First-principles data

[PBE] wurtzite ZnS [No. 186], B4-type starting model: formation energy = -0.82 eV/atom [experiment: ZnS (sphalerite, F-43m): formation enthalpy -202.9 kJ/mol (298 K)]
[PBE+U] Mn5SbO8 [R-3m]: formation energy = -2.02 eV/atom
[PBE] cubic AuMnSn [No. 216]: formation energy = -0.06 eV/atom
[SevenNet-l3i5 (machine-learned potential)] Sr2SeSO2 [R3m]: formation energy = -1.68 eV/atom